DFT results

CaGa2As2 (R-3m), (11-20) surface, 4.0 Å film | GGA-PBEsol (remark: doubtful: it includes the strain energy of another functional's geometry) | surface energy: 0.7 J/m2
(110) CrTiHfN3 surface (I4mm), t_film = 6.5 Å | LDA (remark: doubtful: it includes the strain energy of another functional's geometry) | surface energy: 1.7 J/m2
(001) PdAu surface (P2/m), t_film = 18.4 Å | GGA-PBE (remark: doubtful: it includes the strain energy of another functional's geometry) | surface energy: 1.0 J/m2
(111) L12 TiPt3 surface, t_film = 6.8 Å | GGA-PBEsol | surface energy: 2.1 J/m2
(001) rock salt InN surface, t_film = 9.3 Å | LDA (remark: doubtful: it includes the strain energy of another functional's geometry) | surface energy: 1.1 J/m2
(110) RhCoAl2 surface (P4/mmm), t_film = 6.2 Å | PET-OMat-S (machine-learned potential) | surface energy: 1.9 J/m2
(11-20) Na2Li2TeSe surface (R3m), t_film = 9.4 Å | PBEsol+D3(BJ) (remark: doubtful: it includes the strain energy of another functional's geometry) | surface energy: 0.5 J/m2
(10-10) CuAl3 surface (P-3m1), t_film = 7.2 Å | EAM (force field) | surface energy: 0.9 J/m2